With HSE06-D3(BJ) on r²SCAN+rVV10 geometries, we obtain for one C atom on free-standing graphene with a V2 defect (remark: barely checked against measurements; a lower site may be missing) an adsorption energy at the most favorable site (isolated-atom reference, positive if exothermic) of 8.12 eV and an energy of the most stable site referenced to the pristine-sheet adatom of -7.15 eV.
Calculations on the Si–Si solute pair (both atoms on Ru lattice sites) in Ru in P6$_3$/mmc (96-site supercell, 4.33 Å apart, on lattice sites 4.27 Å apart, sharing 3 host neighbours) with r2SCAN (remark: this method missed its lab check on indium's pairs in Cu and Ag; the interaction reaches far, so further shells and periodic images may matter) yield a binding energy E$_b$ (positive values indicate an attractive interaction) of -0.318 eV.
With r2SCAN, we obtain for the Cu-C pair (Cu on Mo's site and interstitial C) in Mo in Im-3m (108-site supercell, 2.10 Å apart, sharing 4 host neighbours, C beside 5 Mo) (remark: not checked against measurements; the interaction reaches far, so further shells and periodic images may matter) a binding energy E$_b$ (positive values indicate an attractive interaction) of -0.073 eV.
With PBEsol on rescaled r²SCAN geometries, we obtain for the C_i-F_Ir defect pair (F off-center) in Ir in Fm$\bar{3}$m (108-site supercell, 2.44 Å apart, sharing no host neighbours, C beside 5 Ir, F beside 3 Ir) (remark: not checked against measurements; may include binding to the vacancy beside F; the interaction reaches far, so further shells and periodic images may matter) a binding energy E$_b$ (positive values indicate an attractive interaction) of 1.035 eV.
With rev-vdW-DF2 on r²SCAN+rVV10 geometries, we obtain for one Nb atom on a free-standing octahedral (1T) SnS$_2$ monolayer missing one S atom from the upper face and a nearest S atom from the lower face (remark: the same calculation in r2SCAN+rVV10 missed its lab check; a lower state that displaces an atom of the sheet isn't counted) an adsorption energy at the most stable site, relative to the isolated atom (positive = bound) of 7.15 eV and a most favourable site energy, adatom on the perfect sheet taken as zero of -1.02 eV.
Calculations on the substitutional-interstitial Mn-C pair (Mn on the Co site) in Co in Fm$\bar{3}$m (108-site supercell, 1.95 Å apart, sharing 4 host neighbours, C beside 5 Co, antiparallel moments) with r2SCAN (remark: not checked against measurements; r2SCAN overstates cobalt's moment) yield a binding energy E$_b$ (positive values indicate an attractive interaction) of 0.237 eV.
Calculations on the substitutional-interstitial Ge-O pair (Ge on the Cu site) in Cu in Fm$\bar{3}$m (108-site supercell, 1.87 Å apart, sharing no host neighbours, O beside 5 Cu) with r2SCAN (remark: not checked against measurements) yield a binding energy E$_b$ (positive values indicate an attractive interaction) of -0.115 eV.
With HSE06+rVV10 on r²SCAN+rVV10 geometries, we obtain for Re adatom on free-standing 1L 1H-WSe$_2$ with a V_W + 3V_Se defect complex of adjacent sites, cut from the upper face (remark: the same calculation in r2SCAN+rVV10 missed its lab check) an adsorption energy at the most stable site, relative to the isolated atom (positive = bound) of 7.71 eV and a most favourable site energy, adatom on the perfect sheet taken as zero of -7.15 eV.
Calculations on one Mn atom on free-standing pristine monolayer h-BN, at 2% biaxial tension with r²SCAN+rVV10 (remark: this method missed its lab check) yield an adsorption energy at the most stable site, relative to the isolated atom (positive = bound) of 0.16 eV, a relative energy of the permeation transition state (reference: isolated atom) of 5.43 eV, an E$_f$ at the lowest-energy site (μ_Mn = bulk Mn) of 3.29 eV and an energy change on moving one Mn atom from the bulk to the transition state for crossing the sheet of 8.88 eV.
With RPBE on rescaled r²SCAN geometries, we obtain for the defect complex of Ge_Si with off-centre C_Ni in NiSi in Pnma (MnP type structure, 96-site supercell, 4.18 Å apart, on lattice sites 3.48 Å apart, sharing no host neighbours, C beside 4 Si and 1 Ni) (remark: not checked against measurements; may include binding to the vacancy beside C) a binding energy E$_b$ (positive values indicate an attractive interaction) of -0.010 eV.
With RPBE on r²SCAN+rVV10 geometries, we obtain for Cr on free-standing pristine 1L 1H-MoS$_2$ under +4% biaxial strain (tensile) (remark: the same calculation in r2SCAN+rVV10 missed its lab check) an adsorption energy at the most stable site, relative to the isolated atom (positive = bound) of 1.19 eV and a relative energy of the permeation transition state (reference: isolated atom) of 0.39 eV.
With rev-vdW-DF2 on r²SCAN+rVV10 geometries, we obtain for one Bi atom on free-standing monolayer 1H-WS2 with O in place of one S of the upper face (remark: the same calculation in r2SCAN+rVV10 missed its lab check) an adsorption energy at the most stable site, relative to the isolated atom (positive = bound) of 0.44 eV, a relative energy of the permeation transition state (reference: isolated atom) of 8.04 eV, a most favourable site energy, adatom on the perfect sheet taken as zero of -0.11 eV and an energy at the through-sheet saddle point with respect to an adatom on the defect-free sheet of 8.37 eV.
With RPBE on r²SCAN+rVV10 geometries, we obtain for Ta on free-standing pristine 1L 1H-WSe$_2$ under +6% biaxial strain (tensile) (remark: the same calculation in r2SCAN+rVV10 missed its lab check) an adsorption energy at the most stable site, relative to the isolated atom (positive = bound) of 5.69 eV and a relative energy of the permeation transition state (reference: isolated atom) of -1.39 eV.
Calculations on one Ga atom on defect-free freestanding single-layer 1T-PtSe$_2$ with HSE06+rVV10 on r²SCAN+rVV10 geometries (remark: the same calculation in r2SCAN+rVV10 missed its lab check; may not be converged; at its deepest site the atom has taken the place of one Pt, which it pushed off) yield an adsorption energy at the most stable site, relative to the isolated atom (positive = bound) of 2.68 eV.
With rev-vdW-DF2 on r²SCAN+rVV10 geometries, we obtain for Cs adatom on free-standing 1T-phase PtSe$_2$ monolayer with a single Pt monovacancy (remark: the same calculation in r2SCAN+rVV10 missed its lab check; a much deeper state that heals the lattice may be missing) an adsorption energy at the most stable site, relative to the isolated atom (positive = bound) of 2.82 eV and a most favourable site energy, adatom on the perfect sheet taken as zero of -0.87 eV.
With HSE06+rVV10 on r²SCAN+rVV10 geometries, we obtain for Pt on free-standing pristine 1L 1H-WSe$_2$ under +4% biaxial strain (tensile) (remark: the same calculation in r2SCAN+rVV10 missed its lab check) an adsorption energy at the most stable site, relative to the isolated atom (positive = bound) of 3.05 eV.
Calculations on a single S atom on free-standing single-layer 1H-WSe$_2$ with a monovacancy in the upper Se plane with HSE06-D3(BJ) on r²SCAN+rVV10 geometries (remark: barely checked against measurements) yield an adsorption energy at the most favorable site (isolated-atom reference, positive if exothermic) of 6.86 eV and an energy of the most stable site referenced to the pristine-sheet adatom of -5.13 eV.
With r²SCAN+rVV10, we obtain for Mg adatom on free-standing O-doped 1H-MoTe$_2$ monolayer (one upper-face Te replaced by O) (remark: this method missed its lab check) an adsorption energy at the most stable site, relative to the isolated atom (positive = bound) of 1.32 eV, a relative energy of the permeation transition state (reference: isolated atom) of 1.36 eV, an E$_f$ at the lowest-energy site (μ_Mg = bulk Mg) of 0.49 eV, an energy change on moving one Mg atom from the bulk to the transition state for crossing the sheet of 3.18 eV, a most favourable site energy, adatom on the perfect sheet taken as zero of -0.98 eV and an energy at the through-sheet saddle point with respect to an adatom on the defect-free sheet of 1.71 eV.
With PBEsol on rescaled r²SCAN geometries, we obtain for interstitial C paired with interstitial O in RuAl in Pm$\bar{3}$m (CsCl type structure, 108-site supercell, 3.07 Å apart, sharing no host neighbours, C beside 2 Al and 4 Ru, O beside 2 Al and 2 Ru) (remark: not checked against measurements) a binding energy E$_b$ (positive values indicate an attractive interaction) of -0.283 eV.